Simulation summary

compound, space group, method, B0 [GPa], measured
B1 indium(III) nitride, -, DFT-LDA, 189, bulk modulus = 170 GPa (rocksalt)
rhombohedral Cd₃S₃SeZn, R3m, Stillinger-Weber (force field), 65, -
cubic Cu₆NiPt, Fm3̄m, r²SCAN, 184, -
rhombohedral AgFeMn₂O₆, R3, SevenNet-l3i5 (machine-learned potential), 142, -